According to PBE+D3(BJ), TaSnSe4 (tantalum tin selenide) in P-6m2 has an average DOS within approximately ±0.2 eV of the Fermi level of 0.521 states/eV per atom, a free-carrier plasma energy averaged over all directions of 2.497 eV, an ab-plane unscreened plasma frequency of 2.713 eV, a bare c-axis plasma frequency ωp,c of 1.997 eV, a directionally averaged resistivity–mean free path product of 26.25 10⁻¹⁶ Ω m² and a resistivity–mean free path product in the basal plane of 21.57 10⁻¹⁶ Ω m². At the DFT (PBE) level, TaNbAsP in Imm2 (+1.5% biaxial strain in the (010) plane) (remark: doubtful) shows an average DOS within approximately ±0.2 eV of the Fermi level of 0.156 states/eV per atom. According to DFT (r2SCAN), Ge2SbAuTe5 in P3m1 has an average DOS within approximately ±0.2 eV of the Fermi level of 0.625 states/eV per atom. At the rev-vdW-DF2 level, SnWSe4 (tin tungsten selenide) in P2/m (at p = 4 GPa) shows an average DOS within approximately ±0.2 eV of the Fermi level of 0.406 states/eV per atom. At the DFT (PBE) level, BaZrSb6 (barium zirconium antimonide) in C2/m shows an average DOS within approximately ±0.2 eV of the Fermi level of 0.309 states/eV per atom. According to DFT (PBEsol), intermetallic LiSc in P4/mmm has an average DOS within approximately ±0.2 eV of the Fermi level of 1.301 states/eV per atom and a total energy with respect to the P4/nmm configuration with 17% unlike-atom pairs of 67.14 meV per atom. At the rev-vdW-DF2 level, TaMoS3Se in P3m1 (+1.6% biaxial strain in the (0001) plane, other dimensions held) shows an average DOS within approximately ±0.2 eV of the Fermi level of 0.428 states/eV per atom, a strain energy per atom of 7.124 meV per atom and a mean biaxial stress (tension positive) of 3.787 GPa. At the SCAN level, ordered PdGe0.5Si0.5 in Pmn2_1 shows an average DOS within approximately ±0.2 eV of the Fermi level of 0.272 states/eV per atom.